Within transition-state theory on HSE06-D3(BJ)//r²SCAN+rVV10, MoO2Cl2 adsorbed on a full inhibitor layer of 3-hexyne (bound by hexyne + H* → C6H11*; 2.5 per nm²), less one molecule per cell, on amorphous HfO2 surface bearing 6.7 OH groups per nm² (lateral cell area: 1.19 nm²) (remark: not checked against measurements; one patch of a glass that a learned potential made; with estimated vibrations) is found to have an Arrhenius Ea for molecular desorption at 400 °C of 0.97 eV, a log10 of the rate coefficient for molecular desorption in s⁻¹ at 250 °C of 8.5, a log10 of the rate coefficient for molecular desorption in s⁻¹ at 400 °C of 10.6 and a log10 of the rate coefficient for molecular desorption in s⁻¹ at 550 °C of 11.9.